wz-GaN:Ca,Ge with 25% Ca and 25% Ge as percentages of all cation sites, stress-free, single Ga₂₄Ca₁₂Ge₁₂N₄₈ special quasirandom structure, collective polarization reversal through the hexagonal-BN-like intermediate | DFT (LDA) (remark: the same calculation in r2SCAN+rVV10 missed its lab check; real films switch at far lower fields) | Ec (intrinsic, max. path slope, forward): 33.2 MV/cm | homogeneous-switching coercive field from the path's steepest slope, backward: 33.5 MV/cm